Computed values

[ωB97M-V/SMD//B3LYP-D4] first transition state in the aqueous cleavage of the Si-O bond of Si(OSiH3)F2-OSiH3 (a cluster model of SiO2) by NH2OH (by its O), 3 further explicit waters, etchant at 1 mol/L, associative path; at this point: Si-O forms: bond order (Wiberg) of the Si–O linkage to the departing fragment = 0.75, net atomic charge of the silicon centre from intrinsic atomic orbitals = 2.02 e, IAO partial charge of the leaving oxygen atom = -1.01 e, forming-bond Si–O Wiberg index = 0.18
[ωB97M-V/SMD//B3LYP-D4] intermediate in the aqueous cleavage of the Si-O bond of Si(CH3)2-O in the ring Si(CH3)2O(SiH2O)2 (a cluster model of a low-k organosilicate) by OH⁻, 3 further explicit waters, etchant at 1 mol/L, associative path; at this point: adduct: bond order (Wiberg) of the Si–O linkage to the departing fragment = 0.48, net atomic charge of the silicon centre from intrinsic atomic orbitals = 1.65 e, IAO partial charge of the leaving oxygen atom = -1.04 e